Computed values

Calculations on HfGeSi₂O₈ (Pmm2, orthorhombic) (2 + 2 superlattice) with DFT-PBE yield a hole effective mass (harmonic mean over directions) of 1.599 m_0. With DFT-PBE, we obtain for SnNiCuAg (Pm, monoclinic) (4 + 4 superlattice) a near-Fermi-level density of states (DOS, window half-width ≈ 0.4 eV) of 0.520 states/eV per atom. With DFT (LDA), we obtain for InCdCuMn (P4mm, tetragonal) a calculated energy gap of 0.00 eV. Calculations on a sheet of TaS2 (two layers, turned 180°, S over Ta) with r2SCAN+rVV10 yield a near-Fermi-level density of states (DOS, window half-width ≈ 0.2 eV) of 0.514 states/eV per atom.